Simulation summary

Ga5Al3N3SbAs4 [P3m1]; LDA (remark: doubtful: the cell and its end members may not have kept one structure); energy of mixing from Ga5Al3N3As5 and Ga5Al3N3Sb5 in the P3m1 structure 13.77 meV/atom
Ga5Al3N3Sb4As [P3m1]; PBE (remark: doubtful: it includes the strain energy of another functional's geometry); energy of mixing from Ga5Al3N3As5 and Ga5Al3N3Sb5 in the P3m1 structure 12.43 meV/atom